Calculated properties

Crystal & Symmetry & Method & Remark & Result \\
\hline
Fm-3m K2O(110) on P-43m Cu3TaS4(110) & - & r2SCAN+rVV10 with HSE06 band edges & - & valence offset (film less substrate) 1.16 eV; conduction offset (film less substrate) 1.53 eV \\
bilayer with ZrS2 on top of CdPSe3 & - & r2SCAN+rVV10 & - & binding energy 13.3 meV/Å²; spacing 3.39 Å; interface dipole 0.122 eV \\
YCu5(10-10) on an AlN(10-10) substrate, coincidence cell 2 & - & r2SCAN+rVV10 & this method failed a lab check: work of separation & work of separation 2.91 J/m² \\
monolayer PtTe2 on Co(10-10) & - & r2SCAN+rVV10 & - & unrelaxed work of separation 1.61 J/m²; spacing 2.13 Å; work function of the contact 4.80 eV; change of vacuum level on adding the sheet -0.177 eV \\
bilayer with TiNBr on top of GaSe & - & r2SCAN+rVV10 & - & binding energy 11.2 meV/Å²; spacing 3.53 Å; interface dipole 0.00142 eV \\
In0.1875Ga0.8125As0.0625Sb0.9375/In0.3125Al0.5625Ga0.125As0.5625Sb0.4375 heterojunction on a (001) GaSb substrate & - & HSE06 with spin–orbit coupling & - & electron barrier from the first layer into the second 0.169 eV; hole barrier from the first layer into the second 0.473 eV; calculated first layer's gap 0.380 eV; calculated second layer's gap 1.02 eV \\
bilayer with ZrS3 on top of SiH & - & HSE06 with r2SCAN's spin-orbit shift & - & calculated lower sheet's gap 2.91 eV; calculated upper sheet's gap 2.01 eV \\
K2S(111) on a Rb2Te(111) substrate & - & r2SCAN+rVV10 & - & work of separation 0.215 J/m²; shortest distance across 3.28 Å; interface dipole -0.259 eV \\
film of PtSn(10-10) on BaZrO3(100) & - & r2SCAN+rVV10 with HSE06 band edges & this method failed a lab check: a barrier's change between two metals on one substrate & electron barrier 1.38 eV; hole barrier 3.30 eV \\
Ca2Bi2O7 & Imma, #74 & r2SCAN meta-GGA & - & net moment 0.0 μB per atom \\
RuO2(100) on a WSi2(001) substrate, coincidence cell 2 & - & r2SCAN+rVV10 & - & work of separation 3.27 J/m²; shortest distance across 1.65 Å; contact potential 1.18 eV \\
In2Si2O7(110) on a Si(111) substrate & - & r2SCAN+rVV10 & - & work of separation 2.34 J/m²; shortest distance across 1.69 Å; interface dipole -0.412 eV \\